Computed values

Crystal, Symmetry, Theory, Computed E_gap [eV]
CuSnPTe, R3m, r2SCAN+rVV10, 0.00